Computed values

ilmenite MgTiO3, N substituting for O (N_O), x_N = 16.7%
functional: DFT (LDA)
net spin magnetization integrated over the cell: 1 Bohr magnetons
maximum site-projected spin moment: 0.526 Bohr magnetons

AlBN2 in Cm, monoclinic
functional: vdW-DF2
calculated maximum bandgap in the neighbourhood of the Fermi energy: 3.239 eV
calculated energy of the lowest unoccupied state relative to the highest occupied state: 3.239 eV

InAlPSb in R3m, rhombohedral
functional: DFT (LDA)
unit cell dimension a: 4.187 Å
c-axis lattice parameter: 20.92 Å

Zn2SeTe in R3m, rhombohedral, neutral Zn vacancy (V_Zn) (next to 3 Se and 1 Te), 28-atom supercell, elemental reference states
functional: DFT-r2SCAN
defect formation energy: 2.81 eV